DFT-PBEsol predicts that tetragonal Mn₂SiSe₄ [I4̄2m] (remark: without LO-TO splitting) has a highest phonon wavenumber at q = 0 (without LO–TO splitting) of 401 1/cm.